Simulation summary

Task: estimate the r2SCAN+D3(BJ) result for H₂InI₃Br₂ (P1).
Answer: crystal density 3.993 g cm⁻³, average distance from each atom to its closest neighbor 2.018 Å, unit cell dimension a 5.695 Å, unit-cell parameter b 7.237 Å, cell parameter along the c axis 7.623 Å and mean nearest-neighbour distance of I 2.146 Å

Task: estimate the r²SCAN result for SrCuIn₂Ge (I4mm).
Answer: crystal density 6.562 g cm⁻³, average distance from each atom to its closest neighbor 2.693 Å, unit cell dimension a 4.473 Å, cell parameter along the c axis 11.47 Å and average distance from the Cu site to its 5 nearest neighbors 2.618 Å

Task: estimate the r²SCAN result for ZrCu₃NiGa (R3m).
Answer: crystal density 8.458 g cm⁻³, average distance from each atom to its closest neighbor 2.547 Å, unit cell dimension a 4.811 Å, cell parameter along the c axis 12.05 Å, average distance from Ni to its 6 nearest neighbors 2.442 Å and average distance from Cu to its 6 nearest neighbors 2.418 Å

Q: What does r²SCAN give for Ta₂InAl (I4̄m2)?
A: The crystal density is 11.57 g cm⁻³, the average distance from each atom to its closest neighbor is 2.870 Å, the unit cell dimension a is 4.059 Å, the cell parameter along the c axis is 8.775 Å and the average distance from the Ta site to its 12 nearest neighbors is 2.949 Å.

Q: What does r²SCAN give for germanium carbide (Ama2)?
A: The crystal density is 4.357 g cm⁻³, the average distance from each atom to its closest neighbor is 1.751 Å, the unit cell dimension a is 2.788 Å, the unit-cell parameter b is 10.22 Å, the cell parameter along the c axis is 9.059 Å and the mean nearest-neighbour distance of Ge is 2.117 Å.

Q: What does r²SCAN give for Mg₂PbGeSb₄ (I4̄)?
A: The crystal density is 4.996 g cm⁻³, the average distance from each atom to its closest neighbor is 2.730 Å, the unit cell dimension a is 6.517 Å, the cell parameter along the c axis is 12.77 Å and the average distance from the Sb site to its 4 nearest neighbors is 2.806 Å.

Q: What does r²SCAN give for ZrNi₃B (Pm3̄m)?
A: The crystal density is 7.745 g cm⁻³, the average distance from each atom to its closest neighbor is 2.115 Å, the unit cell dimension a is 3.907 Å and the average distance from the Ni site to its 2 nearest neighbors is 1.953 Å.

Q: What does GGA-PBEsol give for In₄AuSb₅ (R3m)?
A: The crystal density is 6.323 g cm⁻³, the average distance from each atom to its closest neighbor is 2.774 Å, the unit cell dimension a is 4.573 Å, the cell parameter along the c axis is 55.03 Å and the average distance from the Au site to its 4 nearest neighbors is 2.683 Å.